The reaction Si-Si + CH3OH → Si-OCH3 + H-Si of one molecule with one Si-Si bond in hydrogenated amorphous Si network (H12Si108) in which 10% of the atoms are H (at one 2.47 Å bond selected for its low-energy transition state, attacked Si coordinated to 4 Si, leaving Si to 4 Si at 102°, 104° and 135° to that bond) was studied in r²SCAN+rVV10 (remark: this method missed its lab check on reaction energies; a learned potential made the glass; some cells of the glass have a lower form), where its ΔrE relative to the infinitely separated molecule and glass, negative if exoergic equals -0.27 eV.